Simulation summary

Formula & Symmetry & System & Theory & Remark & Electron affinity (EA) [eV] \\
\hline
lithium metaplumbate & #15 & (010) surface plane, 13.9 Å film & PBEsol & - & 4.35 \\
AgBSe$_2$ & #122 & (110) surface plane, 6.0 Å film & r²SCAN+D3(BJ)-ATM & - & 3.72 \\
YSI & #59 & isolated sheet, 1 layer & HISS & - & 3.45 \\
tungstyl chloride & - & $\mathrm{S_{Cl}}$ in a sheet, 25% S & HISS & doubtful & 6.65 \\
HgPb$_2$S$_2$I$_2$ & #12 & (010) surface plane, 6.6 Å film & HISS & - & 3.52 \\
Ca3Ag2F8 & P2/m & (100) surface, 6.7 Å film & LDA & - & 4.25 \\
CsVO3 & Pbcm & (010) surface, 6.1 Å film & HSE06 & - & 2.32 \\
CaSiN2 & I-42d & (110) surface, 5.5 Å film & LDA & - & 1.71 \\
Bi2SSeI2 & Pm & sheet, 1 layer & HSEsol & doubtful & 4.43 \\
ScPoBr & #59 & isolated sheet, 2 layers & r²SCAN+D3(BJ) & - & 4.44 \\
RhTeCl & - & isolated sheet & r2SCAN & - & 4.37 \\
TlCO2H & - & (001) thin film, about 9 Å thick, with Se for the outermost O & optB88-vdW & - & 3.63 \\
GaAuSe$_2$ & #33 & (010) surface plane, 4.3 Å film & PBEsol & - & 4.01 \\
GaInAsSb & #8 & (010) surface plane, 10.8 Å film & r2SCAN & - & 3.99 \\
SnTeS$_4$ & - & $\mathrm{V_{Sn}}^{0}$ in a sheet, 36-atom cell & HLE16 & - & 7.57 \\
TiLiSi$_2$O$_6$ clinopyroxene & #15 & (110) surface plane, 12.6 Å film & HSEsol & - & 2.86 \\